Simulation summary

We ran r²SCAN+U on tribarium tungstate (Ba$_{3}$WO$_{6}$) [I4$_{1}$/a] (temperature: 200) and found that its largest principal value of the r2SCAN+U BTE lattice thermal conductivity tensor at 200 K is 1.00 W/mK, its average κ$_{L}$ at 200 K without isotope scattering (r2SCAN+U, phonon BTE) is 0.96 W/mK, its four-phonon scattering fraction for heat-carrying modes at 200 K from the Boltzmann transport equation with r2SCAN+U is 10.9 %, its Λ$_{50}$ (r2SCAN+U phonon BTE, 200 K) is 18.4 nm, its lattice thermal conductivity along the a axis at 200 K from the Boltzmann transport equation with r2SCAN+U is 1.00 W/mK and its b-axis κ$_{L}$ at 200 K from the phonon BTE with r2SCAN+U is 1.00 W/mK.